Computed values

Q: What does PET-OMat-S (machine-learned potential) give for Zn3HgBeSe5 in C222, orthorhombic (C2-type order, 40% pairs of dissimilar atoms)?
A: The bulk modulus K is 55 GPa.

Task: estimate the DFT-PBEsol result for ZnAu5Na in I-4m2, tetragonal (constrained to the SrAu5Zn lattice) (remark: doubtful: the k-mesh, or the interpolation on it, may be too coarse).
Answer: DOS within ~0.2 eV of EF 0.241 states/eV per atom

Task: estimate the WC result for Al4CuRu in P4/mmm, tetragonal (+2.25% isotropic strain within the (001) plane).
Answer: DOS within ~0.2 eV of EF 0.446 states/eV per atom

Q: What does DFT-r2SCAN give for AlV3 in P63/mmc, hexagonal?
A: The volumetric mass density is 5.372 g cm⁻³, the nearest-neighbor distance averaged over all atoms is 2.625 Å, the lattice parameter a is 5.430 Å, the c lattice constant is 4.353 Å and the ⟨d⟩ from the Al site to its 12 NNs is 2.720 Å.

Task: estimate the DFT-PBEsol result for Cr5NiTe8 in P2/m (-1% biaxial strain in the (001) plane).
Answer: lattice parameter a 6.677 Å, lattice constant b 3.853 Å, c lattice constant 11.86 Å, volumetric mass density 7.291 g cm⁻³, nearest-neighbor distance averaged over all atoms 2.656 Å and d_min(Ni–first shell) 2.634 Å

Task: estimate the SOGGA result for Ag4AuPdLa2 in P1, triclinic.
Answer: DOS within ~0.4 eV of EF 0.389 states/eV per atom

Task: estimate the MS-PBEl result for W18O49 in P2/m, monoclinic (-0.75% isotropic strain within the (001) plane).
Answer: DOS within ~0.4 eV of EF 0.184 states/eV per atom

Task: estimate the DFT-r2SCAN result for Ti4CaBa3O10 in I4/mmm, tetragonal.
Answer: E_form -3.1 eV per atom

Q: What does DFT-PBEsol give for Au5Co in P4/mmm, tetragonal?
A: The lattice parameter a is 2.839 Å, the c lattice constant is 11.89 Å, the volumetric mass density is 18.09 g cm⁻³, the nearest-neighbor distance averaged over all atoms is 2.745 Å, the d_min(Au–first shell) is 2.652 Å and the longest Au bond length in the first coordination shell is 2.914 Å.

Task: estimate the r²SCAN+D3(BJ) result for VNO2F6 in Cmmm.
Answer: atomic volume 12 Å³ per atom

Q: What does DFT-HSE06 give for Ta3NbW2Cu2 in Pmm2?
A: The DOS within ~0.2 eV of EF is 0.742 states/eV per atom.

Q: What does PET-OMAD-S (machine-learned potential) give for In4Ag2Au in C2/m, monoclinic (remark: without LO-TO splitting)?
A: The highest-frequency Γ mode without LO–TO splitting is 161 cm⁻¹.

Q: What does MACE-MPA-0 (machine-learned potential) give for AlTi2BaO6 in Cm, monoclinic (uniaxial strain ∥ [001]: +1%)?
A: The elastic strain energy is 0.931 meV per atom and the σ_uniaxial (tensile > 0) is 2.587 GPa.

Task: estimate the AM05 result for Al2NiLu in Cmcm, orthorhombic (constrained to the LuNiIn2 lattice) (remark: doubtful: the average over energy may be far from the value at the Fermi level itself, and can even change the other way).
Answer: DOS within ~0.2 eV of EF 0.475 states/eV per atom

Q: What does DFT-PBEsol give for La2Mg2Sb2P in I4/mmm, tetragonal?
A: The bulk modulus K is 57 GPa.

Task: estimate the DFT-HSE06 result for Ge2Bi2Te5 in Cm, monoclinic (-0.8% isotropic strain within the (100) plane).
Answer: calculated Eg 0.4 eV